DFT results

With HISS, we obtain for an isolated sheet of Ga₂Te₅ (digallium pentatelluride) an EA of 3.88 eV. With rigid-ion Morse (force field), we obtain for Mg₂NiO₃ (P3̄m1) a V/N of 9.4 Å³/atom. Calculations on HgS (Pmn21) with r²SCAN yield an a of 11.46 angstrom, a b-axis length of 4.049 angstrom, a lattice constant c of 6.366 angstrom, a ρ_calc of 7.850 g/cm3, a mean nearest-neighbour (NN) spacing of 2.448 angstrom and a minimum interatomic distance of 2.430 angstrom. As measured, HgS (phase not stated) has a density of 8.1 g/cm³. Calculations on a neutral S monovacancy (VS) (6-fold site) in Bi₂Sb₂S₃Te₃ (C2/m) (30 atoms per supercell) with rev-vdW-DF2 yield a calculated gap between the highest occupied and lowest unoccupied levels of 0.051 eV. With r2SCAN+rVV10, we obtain for the (100) surface of MnAlGe (Pnma) (12.4 Å film) a net magnetic moment μ of 0.86 μB/atom. Calculations on a (001) slab of HfNbSn (I4/mmm) (7.6 Å slab) with HSE yield a work function Φ of 3.86 eV. With r²SCAN, we obtain for Na4GaI5 (C2/m) a mh* (harmonic average over directions) of 1.095 m_e. With r2SCAN+rVV10, we obtain for the (010) surface of RhNi3Si2 (Pmc21) (20.7 Å film) a N(E) within ~0.2 eV of EF of 0.284 states/eV per atom.